Task: estimate the DFT (r2SCAN) result for TiCu₂ in Cmcm (+1.5% uniaxial strain along [001], other dimensions held).
Answer: mean distance to the nearest neighbour 2.570 Å, shortest distance from Ti to its first shell of neighbours 2.570 Å and longest distance from Ti to its first shell of neighbours 2.958 Å

Task: estimate the MACE-MPA-0 (machine-learned potential) result for Sr₂Pd₃Ag₄ in Fmmm (remark: without LO-TO splitting).
Answer: highest zone-center phonon 199 cm⁻¹

Q: What does SevenNet-0 (machine-learned potential) give for BaCu2O2 in I41/amd (+1% uniaxial strain along [100])?
A: The energy relative to the unstrained cell is 0.380 meV/atom and the uniaxial stress, positive in tension is 0.701 GPa.

Task: estimate the PET-MAD-S 1.6 (machine-learned potential) result for Au₆InSn in Cmmm.
Answer: volume 19.3 Å³ per atom

Task: estimate the DFT (PBEsol) result for LiAlSe2 in I4/mcm.
Answer: density 3.893 g/cm³, mean distance to the nearest neighbour 2.580 Å, lattice constant a 7.252 Å, lattice constant c 6.225 Å and mean distance from the Li site to its 10 nearest neighbours 3.090 Å

Q: What does rSCAN give for MgHgTe₂ in Pmn2₁ (-0.75% uniaxial strain along [010])?
A: The hole mass (harmonic mean over directions) is 0.424 m_e, the energy relative to the unstrained cell is 0.240 meV/atom and the uniaxial stress, positive in tension is -0.289 GPa.

Task: estimate the DFT (PBEsol) result for Sc₄Rh₈Zn₂InGa in I4/mmm.
Answer: formation energy -0.84 eV per atom

Q: What does SG4 give for Cu₂ZnGeTe₄ in Ama2?
A: The volume is 26.5 Å³ per atom.

Task: estimate the evGW0@r²SCAN result for Cs₂NaLi₂Br₅ in P1 (+3% uniaxial strain along [100], other dimensions held).
Answer: calculated band gap 7.08 eV

Q: What does PET-OMat-S (machine-learned potential) give for Al₄B₃Sb₇ in Imm2?
A: The lowest optical phonon at the zone centre (negative if imaginary) is 42.83 cm⁻¹.

Task: estimate the DFT (r2SCAN) result for Sn₃CGe₂ in P-4m2 (+0.75% uniaxial strain along [001]).
Answer: calculated band gap 0.00 eV

Task: estimate the DFT (PBEsol) result for CaAuBi in P4/nmm (remark: without LO-TO splitting).
Answer: highest zone-center phonon 169 cm⁻¹